HSE run on nitrided SiO2 layer on (001)-oriented Si, Si atom (bonded to 1 O at 1.64 Å, 2 N at 1.76 to 1.82 Å and 1 Si at 2.44 Å; 1.3 Å into the amorphous SiO2 from the interface) in a stack (remark: one small model of the interface) finished: ground-state IAO charge of Si = 1.27 e